Computed values

Q: What does DFT-PBE give for TiRhAl2 (space group I4/mmm)?
A: The density is 5.727 g/cm^3, the average nearest-neighbor distance ⟨dNN⟩ is 2.684 Å, the lattice constant a is 4.480 Å, the cell length c is 5.916 Å and the average distance from the Rh site to its 14 nearest neighbors is 2.861 Å.

Q: What does DFT-r2SCAN give for HfRh3 (space group Pm-3m) (-1.2% biaxial strain in the (001) plane)?
A: The density is 13.64 g/cm^3, the average nearest-neighbor distance ⟨dNN⟩ is 2.735 Å, the shortest center-to-vertex distance in the Hf coordination polyhedron is 2.735 Å, the maximum distance from Hf to its first-shell neighbors is 2.769 Å and the out-of-plane strain normal to (001) is 1.217 %.

Q: What does DFT-PBEsol give for YF3 (space group P-3m1) (remark: doubtful)?
A: The density is 4.211 g/cm^3, the average nearest-neighbor distance ⟨dNN⟩ is 2.236 Å, the lattice constant a is 3.919 Å, the cell length c is 4.326 Å and the average distance from the Y site to its 8 nearest neighbors is 2.273 Å.
When YF3 (Pnma) is measured, the density is 5.069 g/cm³.

Task: estimate the DFT-PBEsol result for beta-CuCl.
Answer: density 4.388 g/cm^3, average nearest-neighbor distance ⟨dNN⟩ 2.283 Å, lattice constant a 3.733 Å, cell length c 6.209 Å and shortest Cu–X distance (X any atom) 2.283 Å
In experiments on CuCl (P63mc), a = 3.91, c = 6.42 Å (high-temperature form, above 412 C). In experiments on CuCl (zincblende, F-43m), the density is 4.136 g/cm³.

Task: estimate the DFT-PBEsol result for PtCoSi (space group F-43m).
Answer: density 11.49 g/cm^3, average nearest-neighbor distance ⟨dNN⟩ 2.365 Å, lattice constant a 5.463 Å and average distance from the Co site to its 4 nearest neighbors 2.365 Å

Q: What does PBE+D3(BJ) give for TiZrS4 (space group P-6m2)?
A: The density is 3.722 g/cm^3, the average nearest-neighbor distance ⟨dNN⟩ is 2.505 Å, the lattice constant a is 3.432 Å, the cell length c is 11.69 Å and the average distance from the Zr site to its 6 nearest neighbors is 2.543 Å.

Q: What does DFT-PBE give for cubic BaZrO3 (+1.6% biaxial strain in the (110) plane)?
A: The density is 5.914 g/cm^3, the average nearest-neighbor distance ⟨dNN⟩ is 2.298 Å, the shortest center-to-vertex distance in the Ba coordination polyhedron is 2.964 Å, the maximum distance from Ba to its first-shell neighbors is 3.043 Å and the out-of-plane strain normal to (110) is -1.040 %.
As measured, unstrained BaZrO3 (cubic, Pm-3m) has a density of 6.26 g/cm³ (theoretical (X-ray) density).

Q: What does DFT-PBEsol give for CoIr (space group P-3m1)?
A: The density is 16.59 g/cm^3, the average nearest-neighbor distance ⟨dNN⟩ is 2.518 Å, the lattice constant a is 2.647 Å, the cell length c is 16.57 Å and the average distance from the Co site to its 12 nearest neighbors is 2.559 Å.

Task: estimate the DFT-PBEsol result for GaIn2AlO6 (space group R3).
Answer: density 6.465 g/cm^3, average nearest-neighbor distance ⟨dNN⟩ 1.963 Å, lattice constant a 5.173 Å, cell length c 14.04 Å and average distance from the Ga site to its 6 nearest neighbors 2.010 Å

Q: What does DFT-PBE give for Zr3Si3N8 (space group R-3m)?
A: The density is 4.967 g/cm^3, the average nearest-neighbor distance ⟨dNN⟩ is 1.908 Å, the lattice constant a is 6.061 Å, the cell length c is 14.81 Å and the average distance from the Zr site to its 6 nearest neighbors is 2.185 Å.

Task: estimate the DFT-PBE result for bct In (-1.5% biaxial strain in the (001) plane).
Answer: density 6.914 g/cm^3 and average nearest-neighbor distance ⟨dNN⟩ 3.390 Å
In experiments on unstrained In (distorted ccp, I4/mmm), the density is 7.31 g/cm³.

Task: estimate the DFT (LDA) result for MoCo2Al (space group Fm-3m).
Answer: density 8.377 g/cm^3, average nearest-neighbor distance ⟨dNN⟩ 2.493 Å, lattice constant a 5.758 Å and average distance from the Co site to its 8 nearest neighbors 2.493 Å

Q: What does DFT-PBE give for In2S (space group Pn-3m)?
A: The density is 3.055 g/cm^3, the average nearest-neighbor distance ⟨dNN⟩ is 2.848 Å, the lattice constant a is 6.577 Å and the average distance from the In site to its 2 nearest neighbors is 2.848 Å.
Experiment gives In2S (phase not stated) a density of 5.87 g/cm³.

Q: What does DFT-PBE give for rock-salt NdS (-1.2% uniaxial strain along [001])?
A: The density is 6.114 g/cm^3, the average nearest-neighbor distance ⟨dNN⟩ is 2.857 Å, the shortest center-to-vertex distance in the Nd coordination polyhedron is 2.857 Å, the maximum distance from Nd to its first-shell neighbors is 2.895 Å and the average strain perpendicular to the loading direction is 0.112 %.
Measurements on unstrained NdS (cubic, Fm-3m) find a density of 6.36 g/cm³ (theoretical density).

Q: What does DFT (LDA) give for Sn4SeTe3 (space group R-3m)?
A: The density is 6.668 g/cm^3, the average nearest-neighbor distance ⟨dNN⟩ is 3.061 Å, the lattice constant a is 4.358 Å, the cell length c is 42.55 Å and the average distance from the Sn site to its 6 nearest neighbors is 3.079 Å.

Q: What does DFT-PBEsol give for CaLi2ZrS4 (space group Pc)?
A: The density is 2.991 g/cm^3, the average nearest-neighbor distance ⟨dNN⟩ is 2.544 Å, the lattice constant a is 6.687 Å, the length of lattice vector b is 7.423 Å, the cell length c is 6.383 Å and the angle between the a and c axes of the conventional cell is 106.6 degrees.

Q: What does DFT-PBE give for Mg2Zn3Se5 (space group R3m)?
A: The density is 4.258 g/cm^3, the average nearest-neighbor distance ⟨dNN⟩ is 2.506 Å, the lattice constant a is 4.125 Å, the cell length c is 50.77 Å and the average distance from the Se site to its 4 nearest neighbors is 2.531 Å.

Task: estimate the DFT-PBEsol result for ErVO4 (space group I-4m2).
Answer: density 5.996 g/cm^3, average nearest-neighbor distance ⟨dNN⟩ 1.907 Å, lattice constant a 3.871 Å, cell length c 10.43 Å and average distance from the V site to its 6 nearest neighbors 1.904 Å

Task: estimate the DFT-PBEsol result for PtRhCo2 (space group R-3m).
Answer: density 13.61 g/cm^3, average nearest-neighbor distance ⟨dNN⟩ 2.583 Å, lattice constant a 2.636 Å, cell length c 25.29 Å and average distance from the Pt site to its 12 nearest neighbors 2.634 Å

Task: estimate the DFT-PBEsol result for B1 ZrN (-1% biaxial strain in the (001) plane).
Answer: density 7.534 g/cm^3, average nearest-neighbor distance ⟨dNN⟩ 2.253 Å, shortest center-to-vertex distance in the N coordination polyhedron 2.253 Å, maximum distance from N to its first-shell neighbors 2.285 Å and out-of-plane strain normal to (001) 0.392 %
In the lab, unstrained ZrN (Fm-3m) shows a density of 7.32 g/cm³ (theoretical density).

Q: What does DFT-PBE give for In5AlN4P2 (space group Cm)?
A: The density is 5.548 g/cm^3, the average nearest-neighbor distance ⟨dNN⟩ is 2.172 Å, the lattice constant a is 13.79 Å, the length of lattice vector b is 3.666 Å, the cell length c is 8.867 Å and the angle between the a and c axes of the conventional cell is 106.3 degrees.

Q: What does DFT-PBEsol give for HgFeAl4O8 (space group F-43m)?
A: The density is 5.689 g/cm^3, the average nearest-neighbor distance ⟨dNN⟩ is 1.949 Å, the lattice constant a is 8.315 Å and the average distance from the O site to its 4 nearest neighbors is 1.970 Å.

Task: estimate the DFT-PBE result for MgZnIn4O8 (space group F-43m) (-1% biaxial strain in the (001) plane).
Answer: density 6.118 g/cm^3, average nearest-neighbor distance ⟨dNN⟩ 2.088 Å, shortest center-to-vertex distance in the Mg coordination polyhedron 2.042 Å, maximum distance from Mg to its first-shell neighbors 2.042 Å and out-of-plane strain normal to (001) 1.070 %

Q: What does DFT-PBE give for RhCo (space group Pm-3m)?
A: The density is 10.28 g/cm^3, the average nearest-neighbor distance ⟨dNN⟩ is 2.570 Å, the lattice constant a is 2.968 Å and the shortest Rh–X distance (X any atom) is 2.570 Å.